Simulation summary

We ran r²SCAN+U on RbMgPuCl6 (P-31c) and found that its electrons per atom (filled shells, Rb 4p) is 6.0, its band centre from the valence band top (filled shells, Rb 4p) is -9.95 eV, its electrons per atom (filled shells, Pu 6d) is 1.7, its electrons per atom (filled shells, Pu 5f) is 5.2, its band centre from the valence band top (filled shells, Pu 5f) is -0.57 eV and its electrons per atom (filled shells, Cl 3p) is 5.6.

We ran DFT (r2SCAN) on BiGaIn₁₄ (P4/mmm, no. 123) and found that its absorption of a small sphere in water (400 to 700 nm) is 4.4 μm²/μm³ and its absorption of a small sphere in water (700 to 1350 nm) is 1.1 μm²/μm³.

When Li2PHSe4 (Pmn21) is calculated with DFT (r2SCAN), the energy above hull is 65 meV/atom, the cohesive energy is 2.96 eV/atom and the density is 3.17 g/cm³.

When Ir₄CrV₃ (Cmmm, no. 65) is calculated with DFT (r2SCAN), the resistivity times mean free path along worst axis is 13.8 ×10⁻¹⁶ Ω m² and the spin polarisation of current is 6 %.